Computed values

Task: estimate the DFT (r2SCAN) result for Y₁₀Rh₃Pd₂₇ in I4/m.
Answer: modulus of rigidity 55 GPa and tensile modulus 146 GPa